Calculations on ScPtIn4 in Cmcm with r²SCAN yield a 3d-projected electron count per Sc site in the occupied bands of 1.7, a normalized first moment of the occupied Sc 3d projected density of states about E_F of -1.93 eV, a 5d-projected electron count per Pt site in the occupied bands of 9.0, a normalized first moment of the occupied Pt 5d projected density of states about E_F of -3.94 eV, a 5s-projected electron count per In site in the occupied bands of 1.1 and a normalized first moment of the occupied In 5s projected density of states about E_F of -6.04 eV.

With r²SCAN, we obtain for Hf2Pd2InSb in I-42d a 5p-projected electron count per In site in the occupied bands of 2.6, an occupied In 5p band center relative to the valence band maximum of -2.17 eV, a 5s-projected electron count per Sb site in the occupied bands of 1.5, an occupied Sb 5s band center relative to the valence band maximum of -10.26 eV, a 5p-projected electron count per Sb site in the occupied bands of 3.6 and an occupied Sb 5p band center relative to the valence band maximum of -3.64 eV.

Calculations on Ca3YS4 in Cmmm with r²SCAN yield a 4d-projected electron count per Y site in the occupied bands of 2.1, a 3p-projected electron count per S site in the occupied bands of 5.2 and a normalized first moment of the occupied S 3p projected density of states about E_F of -4.84 eV.

With r²SCAN, we obtain for Sr2YNi9 in R-3m a 4d-projected electron count per Y site in the occupied bands of 2.2, a normalized first moment of the occupied Y 4d projected density of states about E_F of -2.83 eV, a 3d-projected electron count per Ni site in the occupied bands of 8.9 and a normalized first moment of the occupied Ni 3d projected density of states about E_F of -1.80 eV.